Computed values

Within PBE0-1/3, LaCmBr3Cl3 (space group P-6) (1 + 1 superlattice) is found to have a largest spin moment on one atom of 6.774 μB.
Rb$_2$MnBr$_2$Cl$_2$ (space group I4/mmm) (superlattice period 1 + 1) was studied in DD-r2SCANH (remark: not the ground state), where its largest spin moment on one atom equals 4.653 μB.
1T-MnSe2 (space group P-3m1) was studied in HSE06, where its largest spin moment on one atom equals 3.776 μB. When MnSe2 (pyrite, Pa-3) is measured, the ordered moment is 5 μB (for Mn).
gadolinium indate (GdInO$_3$) (space group P$\bar{3}$m1) (superlattice period 2 + 2) was studied in TASK, where its largest spin moment on one atom equals 6.738 μB.
Within HSE06, the cesium nickel rhodium sulfide Cs$_2$NiRhS$_4$ (space group P2/c) (superlattice period 2 + 2) is found to have a largest spin moment on one atom of 1.245 μB.
Within HSE06, MnS2 (space group P-3m1) is found to have a largest spin moment on one atom of 3.439 μB. In the lab, MnS2 (pyrite, Pa-3) shows an ordered moment of 5 μB (for Mn).
MnSeS (space group P$\bar{3}$m1) (superlattice period 4 + 4) was studied in HSE06, where its largest spin moment on one atom equals 3.633 μB.
U$_2$SOTe$_2$ (space group P$\bar{4}$m2) (superlattice period 1 + 1) was studied in AM05+U, where its largest spin moment on one atom equals 2.071 μB.